compound; case; theory; mean length of the stretching bonds [Å]; Cartesian force constant between the bond's two atoms (along the bond) [eV/Å²]
OH-terminated α-cristobalite SiO2(101) with 4.9 single Si-OH groups per nm²; "band of the C-H stretch of CH2 bonded to C and N (the higher in wavenumber of 2 such; one mode per cell) at the reacting site before the step O-Hf(NEtMe)(OH)2* + H2O → O-Hf(OH)3* + HNEtMe (earlier: Hf(NEtMe)4 binds at O-H and loses NEtMe as HNEtMe, then H2O replaces the grafted group's NEtMe with OH, releasing HNEtMe (twice)), 1.6 nm² cell"; r2SCAN+rVV10; 1.094; 29.2